{"formula": "La2Ag3Zn4Ga", "sg": "P-4m2", "xc": "r2SCAN", "ε1 at 633 nm": -8.6, "imaginary dielectric function ε2(633 nm)": 13}
{"formula": "La3PN5", "sg": "I4/mcm", "xc": "r2SCAN", "total magnetic moment per atom [μ_B/atom]": 0.11}
{"formula": "SrLaAu4", "sg": "Immm", "xc": "r2SCAN", "N(EF) with SOC [per eV per atom]": 0.62}
{"formula": "Ga2SbS4", "sg": "P4/nnc", "xc": "r2SCAN", "K0 [GPa]": 26}
{"formula": "VPd4Pt4", "sg": "I4/mmm", "xc": "r2SCAN", "formation energy per atom [eV/atom]": -0.25}
{"formula": "Pd8Zn2In", "sg": "Immm", "xc": "r2SCAN", "Pd 4d electron count per atom (filled states)": 9.4, "band center ε_4d − EF of occupied Pd states [eV]": -2.42, "Zn 3d electron count per atom (filled states)": 10, "band center ε_3d − EF of occupied Zn states [eV]": -6.89, "In 5s electron count per atom (filled states)": 1.1, "band center ε_5s − EF of occupied In states [eV]": -6.22}
{"formula": "Zn2MnTaO6", "sg": "P1", "xc": "r²SCAN+U", "modulus of the Mn atomic spin moment with SO coupling [μ_B]": 3.33}
{"formula": "V3CS3", "sg": "P21/m", "xc": "r2SCAN", "EFG tensor eigenvalue Vzz for C [×10²¹ V/m²]": 0.46, "electric field gradient asymmetry η at the carbon nucleus": 0.69}
{"formula": "Au(SeH)Se", "sg": "C2/m", "xc": "r²SCAN+rVV10", "Fermi-level DOS projected onto Au 5d orbitals (per eV per Au atom)": 0.021, "Fermi-level DOS projected onto H 1s orbitals (per eV per H atom)": 0.001, "Fermi-level DOS projected onto Se 4p orbitals (per eV per Se atom)": 0.072}
{"formula": "Zr13Zn2", "sg": "P-1", "xc": "r2SCAN", "Zr 4d electron count per atom (filled states)": 3.2, "band center ε_4d − EF of occupied Zr states [eV]": -1.40, "Zn 3d electron count per atom (filled states)": 9.9, "band center ε_3d − EF of occupied Zn states [eV]": -7.11}
{"formula": "Ba13Y6F43", "sg": "R3", "xc": "r2SCAN", "mean atomic volume [A^3/atom]": 16.4}
{"formula": "Ca2Ga3Al4Ge", "sg": "P-4m2", "xc": "r2SCAN", "Ge quadrupolar coupling constant CQ (absolute value) [MHz]": 37.2, "highest-frequency Ge NQR line [MHz]": 6.21}
{"formula": "KNa2PSe4", "sg": "P-421c", "xc": "HSE06", "calculated VBM–CBM gap [eV]": 2.29}
{"formula": "La2RuAu", "sg": "Amm2", "xc": "r2SCAN", "K0 [GPa]": 65}
{"formula": "MnTaVO6", "sg": "P-31c", "xc": "r²SCAN + spin-orbit coupling", "MAE density [MJ/m³]": -0.18, "MAE [meV per magnetic atom]": -0.11}
{"formula": "NaLaCl4", "sg": "C2/c", "xc": "r²SCAN+rVV10", "shortest Na–Cl distance [Å]": 2.69, "shortest La–Cl distance [Å]": 2.87}